{"compound": "Sn3GeO5", "space_group": "P21, No. 4", "method": "DFT (r2SCAN)", "elastic stiffness C46 [GPa]": 1.7}
{"compound": "Ag3Sn2Ge3P6", "space_group": "I-43m", "system": "electrons", "method": "HSE06 with spin–orbit coupling", "maximum PF/τ at 300 K [×10¹⁰ W/(m K² s)]": 10, "maximum PF/τ at 600 K [×10¹⁰ W/(m K² s)]": 26, "maximum PF/τ at 900 K [×10¹⁰ W/(m K² s)]": 45}
{"compound": "Ag2Te4O11", "space_group": "P-1, No. 2", "method": "r2SCAN with spin–orbit coupling", "remark": "The holes are so heavy that they may hop rather than move in bands, which the calculation assumes", "number density of carriers of each sign without doping at 900 K [cm^-3]": 8.5e+15}
{"compound": "SmOF", "space_group": "R-3m, No. 166", "system": "at 600 K", "method": "DFT (r2SCAN)", "lattice thermal conductivity [W/(m K)]": 3.7, "monoisotopic lattice thermal conductivity [W/(m K)]": 3.8, "lattice thermal conductivity κ_L for 100 nm grains [W/(m K)]": 2.9, "phonon thermal diffusivity [mm²/s]": 1.3, "volumetric specific heat at constant volume [MJ/(m³ K)]": 2.79, "specific-heat-weighted anharmonic phonon linewidth in percent of frequency": 5.1}
{"compound": "CaSc2Te4", "space_group": "P2/m, No. 10", "method": "r2SCAN+rVV10", "formation energy [eV atom⁻¹]": -1.56}
{"compound": "Ba2ZrSe2S2", "space_group": "I4/mmm, No. 139", "method": "r2SCAN with spin–orbit coupling", "remark": "The undoped crystal's own electrons and holes change the coefficient by 10 μV/K or more up to 10¹⁸ per cm³ at 600 K and up to 10¹⁹ at 900 K, and the second set's often at heavier doping and lower temperature too. Those values, of which some even have their sign reversed, hang on the gap, and on giving electrons and holes the same relaxation time. r2SCAN usually makes a gap too narrow. HSE06 gives these bands a gap of 1.03 eV", "intrinsic Seebeck coefficient at 300 K with DOS scattering [μV K⁻¹]": -626, "intrinsic Seebeck coefficient at 600 K with DOS scattering [μV K⁻¹]": -558, "intrinsic Seebeck coefficient at 900 K with DOS scattering [μV K⁻¹]": -417}
{"compound": "La3ONSe2", "space_group": "C2/m, No. 12", "method": "DFT (r2SCAN)", "cell volume per atom [Å^3/atom]": 24.3}
{"compound": "Sr4MoO6", "space_group": "C2/c, No. 15", "method": "r2SCAN+U", "Mo–O nearest-neighbor distance [Å]": 2.04, "Sr–O nearest-neighbor distance [Å]": 2.46}
{"compound": "KLaGeS4", "space_group": "P21, No. 4", "method": "r2SCAN+rVV10 and r2SCAN", "electron Fröhlich parameter α_e": 3.29, "electron polaron stabilization energy [meV]": 93, "valence-band Fröhlich constant": 3.02, "binding energy of the hole polaron [meV]": 87, "effective LO phonon energy ħω_LO [meV]": 27}
{"compound": "K2NaGaP2", "space_group": "Ibam, No. 72", "method": "r2SCAN+rVV10", "remark": "without LO-TO splitting", "highest optical phonon frequency at Γ [1/cm]": 292}
{"compound": "MgSO4·H2O", "space_group": "C2/c", "system": "electrons", "method": "HSE06 with spin–orbit coupling", "Seebeck coefficient at 600 K and a carrier concentration of 1e+18 cm⁻³ [μV K⁻¹]": -495, "Seebeck coefficient at 600 K and a carrier concentration of 1e+19 cm⁻³ [μV K⁻¹]": -300, "Seebeck coefficient at 600 K and a carrier concentration of 1e+20 cm⁻³ [μV K⁻¹]": -125}
{"compound": "SmPO4", "space_group": "P6422", "method": "DFT (r2SCAN)", "averaged Sm self-IFC [N/m]": 211, "averaged P self-IFC [N/m]": 1043, "averaged O self-IFC [N/m]": 343}
{"compound": "Ca5Mo2N7", "space_group": "P-1, No. 2", "system": "holes", "method": "r2SCAN with spin–orbit coupling", "remark": "The undoped crystal's own electrons and holes change the coefficient by 10 μV/K or more up to 10¹⁸ per cm³ at 900 K, and the second set's often at heavier doping and lower temperature too. Those values hang on the gap, and on giving electrons and holes the same relaxation time. r2SCAN usually makes a gap too narrow. HSE06 gives these bands a gap of 2.20 eV; The holes are so heavy that they may hop rather than move in bands, which the calculation assumes", "Seebeck coefficient at 900 K and a carrier concentration of 1e+18 cm⁻³ [μV K⁻¹]": 692, "Seebeck coefficient at 900 K and a carrier concentration of 1e+19 cm⁻³ [μV K⁻¹]": 515, "Seebeck coefficient at 900 K and a carrier concentration of 1e+20 cm⁻³ [μV K⁻¹]": 316, "Seebeck coefficient at 900 K and a carrier concentration of 1e+21 cm⁻³ [μV K⁻¹]": 100}
{"compound": "Ba2Te3", "space_group": "P-1", "method": "r2SCAN with spin–orbit coupling", "remark": "The undoped crystal's own electrons and holes change the coefficient by 10 μV/K or more up to 10¹⁸ per cm³ at 900 K, and the second set's often at heavier doping and lower temperature too. Those values hang on the gap, and on giving electrons and holes the same relaxation time. r2SCAN usually makes a gap too narrow. HSE06 gives these bands a gap of 1.41 eV", "number density of carriers of each sign without doping at 600 K [cm^-3]": 5.7e+15, "number density of carriers of each sign without doping at 900 K [cm^-3]": 3.3e+17}
{"compound": "BiIn2SbTe4", "space_group": "P2/m", "method": "r2SCAN+rVV10", "DOS-weighted average phonon frequency ω_av [1/cm]": 76, "Debye temperature Θ_D based on the mean phonon frequency ⟨ω⟩ [K]": 146, "widest phononic band gap [1/cm]": 0, "E_ZPE [meV per atom]": 14.1, "mass-specific isochoric heat capacity at 298 K [J g⁻¹ K⁻¹]": 0.184}
{"compound": "ScIn(AsO4)2", "space_group": "I-4m2, No. 119", "system": "at 300 K", "method": "DFT (r2SCAN)", "intragrain lattice thermal conductivity along a for a grain size of 100 nm [W/(m K)]": 4.5, "κ_L ∥ b (within one 100 nm grain) [W/(m K)]": 4.5, "intragrain lattice thermal conductivity along c for a grain size of 100 nm [W/(m K)]": 5.5}